Computed values

crystal & symmetry & case & theory & remark & E$_{seg}$ per Y atom (bulk → relaxed cleavage surface, negative values weaken cohesion) [eV] & relaxed (W$_{sep}$ − W$_{sep}$,pure)/W$_{sep}$,pure [%] \\
\hline
Rh & Fm$\bar{3}$m & cleavage fracture on a (111) plane decorated with Y_Rh substitutional defects, 4.0 Y atoms/nm² (1 per 4 primitive surface cells), charge-neutral supercell, cleaved between atomic layers 2.19 Å apart & PBEsol on rescaled r2SCAN geometries & the same calculation in r2SCAN missed its lab check; may be of another magnetic state & -1.48 & -19.6 \\